Simulation summary

Mo(110)-(2×1) with 0.5 ML of O in threefold hollow sites, Mo atom (in C6H6Mo; bonded to 6 C, and to O and 3 Mo of the surface) of reacted Mo(C6H6)2 (split into C6H6Mo (on Mo and O) and C6H6 (with no bond to the surface)), coverage 0.89 × 10¹⁴ cm⁻² by r2SCAN ΔSCF on r2SCAN+rVV10 geometries (remark: its lab check passed, but had no case like this; other products may be lower; less sure for a transition metal in a compound) => core-level Mo 3d5/2 binding energy (from the Fermi level, calibrated to one measured line) 227.54 eV, core-level Mo 3d5/2 binding-energy shift (relative to the substrate's own line) -0.36 eV, initial-state part of the Mo 3d5/2 shift (relative to the substrate's own line) -0.27 eV, final-state (screening) part of the Mo 3d5/2 shift (relative to the substrate's own line) -0.09 eV